{"formula": "two H trapped at one O vacancy in amorphous Ga–Zn–O with an Ga:Zn cation ratio of 5:1", "case": "site mean", "xc": "HSE06 (relaxed in HSE06) + transition-state theory with r2SCAN prefactors", "remark": "a learned potential made the glass; not checked against measurements", "log10 k_hop(100 °C) in s⁻¹, minimum-Ea H migration between metal cations, defect charge 0": 0.8, "log10 k_hop(250 °C) in s⁻¹, minimum-Ea H migration between metal cations, defect charge 0": 4.3, "log10 k_hop(400 °C) in s⁻¹, minimum-Ea H migration between metal cations, defect charge 0": 6.2}
{"formula": "free pair of neutral magnesium and indium atoms", "case": "zero of energy at infinitely separated atoms, lowest electronic state obtained", "xc": "scalar-relativistic Hartree-Fock", "remark": "not checked against measurements", "pair potential V(r) at r = 1.1 Å [eV]": 67.75, "pair potential V(r) at r = 1.2 Å [eV]": 44.78, "pair potential V(r) at r = 1.3 Å [eV]": 30.50, "pair potential V(r) at r = 1.4 Å [eV]": 21.36, "pair potential V(r) at r = 1.5 Å [eV]": 15.30, "pair potential V(r) at r = 1.6 Å [eV]": 11.14}